compound & space group & system & theory & remark & result \\
\hline
a free-standing (100) film of 6 cation layers cut from monoclinic (P21/c) Hf0.5Zr0.5O2 & - & Hf and Zr in alternate planes, with 3 H2O taken up on each face per 27 Å² cell & r2SCAN on r2SCAN+rVV10 geometries & not checked against measurements & energy with respect to the bulk monoclinic (P21/c) phase and isolated H$_2$O at 0 K -124.7 meV per cation \\
rhenium & P6$_3$/mmc & Al diffusion via vacancies, on the Re sublattice, in a pair with one Re vacancy & RPBE on r2SCAN geometries & the same calculation in r2SCAN missed its lab check on differences between solutes & diffusion activation energy at the equilibrium vacancy concentration 4.58 eV; activation energy for diffusion with a frozen-in vacancy concentration 1.45 eV \\
SiCl$_2$ adsorbed on a bare CoSi$_2$(111) slab with a Si-Co-Si surface trilayer & - & molecular adsorption, coverage 0.91 nm⁻² & r2SCAN+rVV10 & - & net atoms-in-molecules (Bader) charge on the adsorbate 0.09 e; adsorbate-induced work-function shift, Δφ 0.00 eV \\
gas-phase reaction Pt(C5Me5)Me3 → PtMe3 + C5Me5 & - & - & r2SCAN-D4//PBE0-D3(BJ) & not checked against measurements & BDE at 298 K 278.0 kJ/mol \\